Calculated properties

Calculations on tetragonal Nb2Ir6Al3Si in I4mm with PBEsol (remark: doubtful) yield a formation energy referenced to the P4/mmm phases of NbIr3Al2 and NbIr3Si2 of -33.20 meV/atom.